Simulation summary

The etch step (*O)SiF3 + H2O(g) → *OH + SiF3(OH)(g) (H2O breaking the last Si-O back bond; once the site has reacted with 3 HF) on α-quartz SiO2(0001), fully dehydroxylated, Si–O–Si bridged (1.44 nm² cell) was studied in HSE06-D3(BJ)//r²SCAN+rVV10 (remark: r2SCAN+rVV10 missed its lab check on barriers), where its Ea (from the adsorbed state) equals 1.35 eV, its E(TS) − E(separated reactants) equals 0.78 eV and its backward activation energy Ea,b (adsorbed products as reference) equals 1.23 eV.